Computed values

## rhombohedral Cd$_{4}$BeTe$_{5}$ (space group R3m), under uniaxial strain of +2% in the [0001] direction
r²SCAN results
a: 4.480 angstrom
c: 56.92 angstrom
volumetric mass density: 5.522 g/cm^3
mean distance to the closest neighbouring atom: 2.729 angstrom
shortest Te nearest-neighbour distance: 2.446 angstrom
longest Te bond length in the first coordination shell: 2.851 angstrom

## tetragonal SnTiO3 (space group P4mm)
r²SCAN results
volume: 13.2 Å3/atom